Simulation summary

gas-phase abstraction Cu(iPr-amd) + Cl → Cu(CH3CH(CH2)NC(CH3)NCH(CH3)CH3) + HCl, iPr-amd: N,N'-diisopropylacetamidinate
functional: ωB97X-D3(BJ)
reaction entropy at 298 K and 1 bar: 10.9 J/(mol K)
zero-point contribution to the reaction enthalpy: -15.3 kJ/mol

vapor-phase conversion of MoCl<sub>4</sub> and Si<sub>2</sub>H<sub>6</sub> into MoHCl<sub>3</sub> and SiH<sub>3</sub>SiH<sub>2</sub>Cl by exchange of ligands
functional: ωB97X-D3(BJ)
reaction entropy at 298 K and 1 bar: 28.4 J/(mol K)
zero-point contribution to the reaction enthalpy: -0.1 kJ/mol

the gas-phase addition MoO2(acac)2 + H2 → MoH(O)(acac)2(OH), acac: acetylacetonate
functional: ωB97X-D3(BJ)
reaction entropy at 298 K and 1 bar: -117.4 J/(mol K)
zero-point contribution to the reaction enthalpy: 26.8 kJ/mol

gas-phase reaction WF6 + Si(OH)2(OSiH3)2 → W(OSi(OH)(OSiH3)2)F5 + HF, second reactant: a molecular model of a geminal silanol; surface modeled: silica
functional: ωB97X-D3(BJ)
reaction entropy at 298 K and 1 bar: -33.1 J/(mol K)
zero-point contribution to the reaction enthalpy: -4.9 kJ/mol

Cl + SiH<sub>2</sub>Cl<sub>2</sub> → HCl + SiHCl<sub>2</sub> (abstraction, gas phase)
functional: ωB97X-D3(BJ)
reaction entropy at 298 K and 1 bar: 31.4 J/(mol K)
zero-point contribution to the reaction enthalpy: -7.1 kJ/mol

H + InCl<sub>3</sub> → HCl + InCl<sub>2</sub> (abstraction, gas phase)
functional: ωB97X-D3(BJ)
reaction entropy at 298 K and 1 bar: 47.8 J/(mol K)
zero-point contribution to the reaction enthalpy: 13.9 kJ/mol

gas-phase reaction Al(CH3)3 + cyclo[OSiH2OSiH2OSiH2OSiH2] → Al(OSiH2OSiH2OSiH2OSiH2CH3)(CH3)2, second reactant: a molecular model of a siloxane ring of four Si; surface modeled: silica
functional: ωB97X-D3(BJ)
remark: the new group bends back onto the metal, which a surface may not allow
reaction entropy at 298 K and 1 bar: -180.1 J/(mol K)
zero-point contribution to the reaction enthalpy: 9.6 kJ/mol

gas-phase oxidative addition Ru(acac)2(CO) + NH3 → RuH(acac)2(NH2)(CO), acac: acetylacetonate
functional: ωB97X-D3(BJ)
remark: a species has a lower, rearranged form; the path may end in a higher isomer of the product
reaction entropy at 298 K and 1 bar: -162.4 J/(mol K)
zero-point contribution to the reaction enthalpy: 4.4 kJ/mol